DFT results

A (010) slab of gallium niobate in #65 (13.4 Å film) was studied in HSE06@PBE, where its electron affinity (EA) equals 4.6 eV.
Within GGA-PBEsol, a (010) slab of baddeleyite-type NNbO (10.0 Å film) is found to have a surface energy per unit area of 2.9 J/m².
Within DFT-LDA, a (100) slab of BiGaNi2 in #31 (8.1 Å film) (remark: doubtful: it includes the strain energy of another functional's geometry) is found to have a surface energy per unit area of 1.3 J/m².
Within RPBE, a (110) slab of aluminum nitride in #216 (14.0 Å film) is found to have an electron affinity (EA) of 2.9 eV. Measurements on AlN (P63mc) find an electron affinity of 1.9 eV.
Within r²SCAN, the Ge_{As} defect in ordered Ga0.5Al0.5As0.5Sb0.5 in #25 (1 in 8) is found to have a lattice constant a of 4.181 angstrom, a cell length b of 4.179 angstrom, a cell parameter along the c axis of 5.934 angstrom, an average distance from the impurity site to the 4 nearest atoms of 2.468 angstrom and a relative variation of the volume per atom of 0.083 %.
The V_{Ca}⁰ defect (6-fold site) in BCa3N3 in #123 (28-atom cell) was studied in r²SCAN (remark: doubtful), where its M_tot per cell equals 2 μB.
Within DFT-LDA, C2SiTa in #186 is found to have an average DOS within approximately ±0.4 eV of the Fermi level of 0.334 states/eV per atom.
Within r2SCAN+D3(BJ), an atomically thin sheet of NbS2Te2Zr in #10 (2 layers) is found to have a cleavage energy E_cl of 0.4 J/m².